DFT results

- gallium aluminum chloride (GaAlCl$_{4}$) (P4/n): r2SCAN, of the electrons alone, at long wavelengths refractive index anisotropy (Δn) 0.145, optical index n 1.742
- La2SnS4 (Cc): r2SCAN, of the electrons alone, at long wavelengths refractive index anisotropy (Δn) 0.029, optical index n 2.903
- Te$_{7}$O$_{12}$F$_{4}$ (C2): r2SCAN, of the electrons alone, at long wavelengths refractive index anisotropy (Δn) 0.075, optical index n 2.054
- BiTeCl (Pnma): r2SCAN, of the electrons alone, at long wavelengths refractive index anisotropy (Δn) 1.132, optical index n 3.192
- OsSbTe (P21/c): r2SCAN, of the electrons alone, at long wavelengths refractive index anisotropy (Δn) 0.273, optical index n 4.160
- alpha-TeO2 (P41212): r2SCAN, of the electrons alone, at long wavelengths refractive index anisotropy (Δn) 0.149, optical index n 2.275 [measured: size of the birefringence 0.16 (paratellurite, single crystal, at 589 nm), refractive index 2.27 (at 633 nm)]
- Sn(SCN)$_{2}$ (P-1): r2SCAN, of the electrons alone, at long wavelengths refractive index anisotropy (Δn) 0.596, optical index n 2.144
- KAgSe (P4/nmm): r2SCAN, of the electrons alone refractive index anisotropy (Δn) 0.252, optical index n 2.349
- cesium copper iodide (CsCu$_{2}$I$_{3}$) (Cmcm): r2SCAN, of the electrons alone, at long wavelengths refractive index anisotropy (Δn) 0.078, optical index n 2.049
- potassium gold phosphide (K$_{3}$Au$_{3}$P$_{2}$) (R-3m): r2SCAN, of the electrons alone, at long wavelengths refractive index anisotropy (Δn) 0.744, optical index n 2.810
- Ti(SCN)2Cl2 (P21/c): r2SCAN, of the electrons alone refractive index anisotropy (Δn) 0.751, optical index n 2.303
- lithium indium telluride (LiIn$_{5}$Te$_{8}$) (P-42m): r2SCAN, of the electrons alone, at long wavelengths refractive index anisotropy (Δn) 0.054, optical index n 2.902
- VO$_{2}$(ClO$_{2}$) (P1): r2SCAN, of the electrons alone, at long wavelengths refractive index anisotropy (Δn) 0.480, optical index n 2.145
- lead lanthanum sulfide (PbLa$_{2}$S$_{4}$) (P-4): r2SCAN, of the electrons alone, at long wavelengths refractive index anisotropy (Δn) 0.043, optical index n 2.927
- InPS4 (Pc): r2SCAN, of the electrons alone, at long wavelengths refractive index anisotropy (Δn) 0.048, optical index n 2.338 [measured: InPS4 (I-4): refractive index 2.4518 (at 577 nm, along c)]
- Na2ZnSnS4 (I-4): r2SCAN, of the electrons alone, at long wavelengths refractive index anisotropy (Δn) 0.005, optical index n 2.100
- CaI$_{3}$(SCN) (P2$_{1}$/m): r2SCAN, of the electrons alone refractive index anisotropy (Δn) 0.650, optical index n 1.982
- CsBi$_{2}$ClF$_{6}$ (C2/m): r2SCAN, of the electrons alone, at long wavelengths refractive index anisotropy (Δn) 0.113, optical index n 1.775
- platinum gallium telluride (PtGa$_{2}$Te$_{4}$) (I4/m): r2SCAN, of the electrons alone, at long wavelengths refractive index anisotropy (Δn) 0.017, optical index n 3.441
- LiBr$_{3}$·2H$_{2}$O (P1): r2SCAN, of the electrons alone refractive index anisotropy (Δn) 0.604, optical index n 1.771
- NbO$_{2}$(ClO$_{2}$) (Cm): r2SCAN, of the electrons alone, at long wavelengths refractive index anisotropy (Δn) 0.589, optical index n 2.016
- Cu$_{2}$ZrSeI$_{4}$ (I4): r2SCAN, of the electrons alone, at long wavelengths refractive index anisotropy (Δn) 0.191, optical index n 2.889
- Al(SCN)Cl$_{2}$ (Pm): r2SCAN, of the electrons alone, at long wavelengths refractive index anisotropy (Δn) 0.335, optical index n 1.764
- Tl$_{2}$BiIBr$_{4}$ (Pnma): r2SCAN, of the electrons alone refractive index anisotropy (Δn) 0.132, optical index n 2.391